Crystal, Symmetry, System, Method, Remark, CBM effective mass [m_0]
Ba3VN3, Cmcm, -, AK13, -, 0.73
K2NiF4-type Ca2GeO4, -, -, HSE06 hybrid DFT, -, 0.41
C2H6Hg, P21/c, -, rVV10, -, 0.89
LiH3O2, C2/m, +0.75% biaxial strain in the (001) plane, r2SCAN-L, -, 0.57
Al2Ga3N3As2, C2, -, AM05, -, 0.12
Cd5Zn2Se7, R3m, -, AM05, -, 0.07
Hf3S5Se, Cm, +1.5% shear strain between [010] and [100], r2SCAN+D3(BJ), doubtful, 0.59
MgScAlTe4, I-4, +0.5% uniaxial strain along [110], DFT (PBEsol), -, 0.51